First-principles data

When Y6NiSiGe in #174 is calculated with LAK (remark: doubtful: it includes the strain energy of another functional's geometry), the energy of mixing from Y6NiSi2 and Y6NiGe2 in the P-62m structure is -0.810 meV/atom.